HSE gives Zr3PdAu2Zn3 (P-62m) (remark: doubtful: it includes the strain energy of another functional's geometry) a formation energy of -0.53 eV/atom.
r²SCAN predicts that InGaAl3Sb5 (R3m) has a formation energy of -0.24 eV/atom.
r2SCAN+D3(BJ) predicts that Zr2RuGe2 (P4/mbm) has a formation energy of -0.85 eV/atom.
r²SCAN predicts that LiBa2CuP2 (P-6m2) has a formation energy of -0.98 eV/atom.
PET-OMat-S (machine-learned potential) gives V5Mo4Rh (P4/mmm) a formation energy of -0.16 eV/atom.
GGA-PBEsol predicts that ZrTi3Pt4Pd8 (I4/mmm) has a formation energy of -0.80 eV/atom.
HSE gives AuIn2SnBi (P3m1) (remark: doubtful: it includes the strain energy of another functional's geometry) a formation energy of -0.02 eV/atom.
r2SCAN+D3(BJ) predicts that Mg2NiBr6 (C2/m) has a formation energy of -1.55 eV/atom.
PET-OMat-S (machine-learned potential) predicts that MnFe2Ni (R-3m) has a formation energy of 0.04 eV/atom.
r2SCAN+rVV10 gives Y2Ni2AlGa3 (Cm) a formation energy of -0.71 eV/atom.
DFT-LDA gives V4WSn (Cmmm) (remark: doubtful: it includes the strain energy of another functional's geometry) a formation energy of 0.13 eV/atom.
GGA-PBEsol predicts that Cd4Hg6Se4TeS5 (Pm) has a formation energy of -0.31 eV/atom.
GGA-PBEsol gives Hf3Fe2Cu (P4/mmm) a formation energy of -0.27 eV/atom.
GGA-PBEsol gives LaLuW2O8 (C2) a formation energy of -2.73 eV/atom.
HSE predicts that Ga3Al2BAs6 (Cm) has a formation energy of -0.37 eV/atom.
MACE-MPA-0 (machine-learned potential) predicts that SrZn3 (R-3m) has a formation energy of -0.22 eV/atom.
HSE gives Cs2K2Na4TeSe3 (Pm) a formation energy of -1.17 eV/atom.
GAM gives TlCuBiCl6 (C2) (remark: doubtful: it includes the strain energy of another functional's geometry) a formation energy of -0.89 eV/atom.
r2SCAN+rVV10 gives ordered Ta0.5Nb0.5W2 (P-1) a formation energy of -0.08 eV/atom.
GGA-PBEsol predicts that Ti4TaAl5 (P4/mmm) has a formation energy of -0.38 eV/atom.
GGA-PBEsol gives Ni8CuAu2 (C2/m) a formation energy of 0.06 eV/atom.
DFT-LDA predicts that Ti4GeN3 (P6_3/mmc) (remark: doubtful: it includes the strain energy of another functional's geometry) has a formation energy of -1.83 eV/atom.
In the lab, PH4I (P4/nmm) shows a formation enthalpy of -16.7 kcal/mol (298 K). rVV10 predicts that PH4I (P4/nmm) has a formation energy of -0.21 eV/atom.
r²SCAN gives V3Al (P4/mmm) a formation energy of -0.19 eV/atom.
HSE06+D3(BJ) gives VPdTe4 (Cm) (remark: doubtful: it includes the strain energy of another functional's geometry) a formation energy of -0.35 eV/atom.
r²SCAN predicts that C40 tantalum digermanide has a formation energy of -0.19 eV/atom.
GGA-PBEsol gives CsPbCl2Br (P4/mbm) a formation energy of -1.52 eV/atom.
HSE predicts that NaGdSe2 (R-3m) (remark: doubtful: it includes the strain energy of another functional's geometry) has a formation energy of -1.88 eV/atom.
r²SCAN gives La2RhAl4Ge2 (I4/mmm) a formation energy of -0.83 eV/atom.
r2SCAN+D3(BJ) predicts that MgV2O5 (Cmcm) has a formation energy of -2.72 eV/atom.
MACE-MPA-0 (machine-learned potential) gives TaRh4Al5 (P4/mmm) a formation energy of -0.92 eV/atom.
rev-vdW-DF2 gives Ga2Ge2TeS (P2/m) a formation energy of -0.33 eV/atom.